Computed values

* NaSbTe2 (R-3m), +1.2% uniaxial deformation along [0001]: DFT (PBEsol) electron effective mass m* 0.13 mₑ
* magnesium zinc oxide (Mg3ZnO4) (Cmmm): HSE06@PBE theoretical VBM–CBM gap 5.01 eV